Simulation summary

Task: estimate the DFT-PBEsol result for AuTl₂ (space group I4/mcm).
Answer: D(E) averaged from about 0.4 eV below to about 0.4 eV above EF 0.413 states/eV per atom

Task: estimate the DFT-r2SCAN result for bcc strontium (remark: doubtful: the average over energy may be far from the value at the Fermi level itself, and can even change the other way).
Answer: D(E) averaged from about 0.4 eV below to about 0.4 eV above EF 1.374 states/eV per atom

Task: estimate the vdW-DF-C09 result for silicon replacing cobalt in Li₂CoNiO₄ (space group Imma) (substituted fraction x = 1/4).
Answer: D(E) averaged from about 0.4 eV below to about 0.4 eV above EF 0.253 states/eV per atom, spin polarization around the Fermi energy 74.99 %, M_tot per cell 5 μB and maximum site-projected spin moment 0.974 μB

Task: estimate the DFT-r2SCAN result for tin replacing titanium in VTiCN (space group R3m) (25% Sn doping).
Answer: D(E) averaged from about 0.4 eV below to about 0.4 eV above EF 0.471 states/eV per atom

Q: What does DFT-PBE give for palladium replacing cobalt in B2 cobalt aluminide (substituted fraction x = 1/16) (remark: doubtful)?
A: The D(E) averaged from about 0.4 eV below to about 0.4 eV above EF is 0.493 states/eV per atom and the spin polarization around the Fermi energy is 2.93 %.

Q: What does DFT-r2SCAN give for Zr2FeB2 (space group P4/mbm)?
A: The D(E) averaged from about 0.4 eV below to about 0.4 eV above EF is 0.384 states/eV per atom, the spin polarization around the Fermi energy is 11.26 % and the maximum site-projected spin moment is 1.000 μB.

Task: estimate the DFT-PBEsol result for Co₂TiSnO₆ (space group R3).
Answer: D(E) averaged from about 0.4 eV below to about 0.4 eV above EF 0.547 states/eV per atom, spin polarization around the Fermi energy -98.42 %, maximum site-projected spin moment 2.512 μB and enthalpy of mixing ΔH_mix from the R3̄ end members CoTiO₃ and CoSnO₃ 29.15 meV per atom

Q: What does DFT-PBEsol give for carbon replacing arsenic in GaAlNAs (space group P3m1) (25% C doping)?
A: The D(E) averaged from about 0.4 eV below to about 0.4 eV above EF is 0.142 states/eV per atom.

Q: What does DFT-PBE give for OsFeNi₆ (space group C2/m)?
A: The D(E) averaged from about 0.4 eV below to about 0.4 eV above EF is 1.246 states/eV per atom, the spin polarization around the Fermi energy is -14.77 % and the maximum site-projected spin moment is 2.915 μB.

Task: estimate the vdW-DF-C09 result for tungsten replacing tantalum in TaTi₃Si₄ (space group Pmmm) (substituted fraction x = 1/4).
Answer: D(E) averaged from about 0.4 eV below to about 0.4 eV above EF 0.604 states/eV per atom

Q: What does vdW-DF2 give for zirconium replacing hafnium (site 1 of 2) in Hf₂TiIrSi₄ (space group Pm) (25% Zr doping)?
A: The D(E) averaged from about 0.4 eV below to about 0.4 eV above EF is 0.483 states/eV per atom.

Task: estimate the DFT-PBE result for substitutional iron in 3C-elemental silver (3.7% Fe doping).
Answer: D(E) averaged from about 0.4 eV below to about 0.4 eV above EF 0.409 states/eV per atom, spin polarization around the Fermi energy -26.96 %, M_tot per cell 3.414 μB and maximum site-projected spin moment 3.166 μB

Q: What does PBE+D3(BJ) give for chlorine replacing sulfur (site 1 of 4) in Mo₃ReS₈ (space group Pmm2) (12.5% Cl doping)?
A: The D(E) averaged from about 0.4 eV below to about 0.4 eV above EF is 0.440 states/eV per atom.

Task: estimate the DFT (LDA) result for a neutral copper vacancy in CuAl₇ (space group R3̄m) (calculated in a cell of 32 atoms).
Answer: D(E) averaged from about 0.4 eV below to about 0.4 eV above EF 0.378 states/eV per atom

Q: What does DFT-PBE give for HfTaN₂ (space group P6̄m2)?
A: The D(E) averaged from about 0.4 eV below to about 0.4 eV above EF is 0.342 states/eV per atom.

Task: estimate the AM05 result for a neutral nitrogen vacancy in WTiN₂ (space group P3̄m1) (calculated in a cell of 36 atoms).
Answer: D(E) averaged from about 0.4 eV below to about 0.4 eV above EF 0.357 states/eV per atom

Q: What does DFT-r2SCAN give for gallium replacing aluminum in AlCu (space group R3̄m) (substituted fraction x = 1/16)?
A: The D(E) averaged from about 0.4 eV below to about 0.4 eV above EF is 0.295 states/eV per atom.

Task: estimate the DFT-r2SCAN result for Ag₅NiSn₂ (space group Pmm2).
Answer: D(E) averaged from about 0.4 eV below to about 0.4 eV above EF 0.364 states/eV per atom

Task: estimate the DFT-r2SCAN result for fluorine replacing oxygen (next to 2 Mn) in Ba₂MnFeO₆ (space group P4/mmm) (16.7% F doping).
Answer: D(E) averaged from about 0.4 eV below to about 0.4 eV above EF 0.118 states/eV per atom, spin polarization around the Fermi energy 73.06 %, M_tot per cell 7.995 μB and maximum site-projected spin moment 3.433 μB

Q: What does rSCAN give for a neutral carbon interstitial defect in YSc₃B₈ (space group P6/mmm) (calculated in a cell of 24 atoms)?
A: The D(E) averaged from about 0.4 eV below to about 0.4 eV above EF is 0.268 states/eV per atom.

Q: What does DFT (LDA) give for phosphorus replacing oxygen in BiRuO₃ (space group R3c) (16.7% P doping)?
A: The D(E) averaged from about 0.4 eV below to about 0.4 eV above EF is 0.578 states/eV per atom.

Task: estimate the DFT-r2SCAN result for neutral titanium on the hafnium site in HfZrTiN₃ (space group Imm2) (calculated in a cell of 30 atoms).
Answer: D(E) averaged from about 0.4 eV below to about 0.4 eV above EF 0.396 states/eV per atom

Q: What does BLYP give for cubic Laves phase yttrium dialuminide?
A: The D(E) averaged from about 0.4 eV below to about 0.4 eV above EF is 0.526 states/eV per atom.

Task: estimate the rev-vdW-DF2 result for sulfur replacing nitrogen (next to 1 Nb and 5 Ti) in ZrTi₃NbN₅ (space group I4mm) (10% S doping).
Answer: D(E) averaged from about 0.4 eV below to about 0.4 eV above EF 0.429 states/eV per atom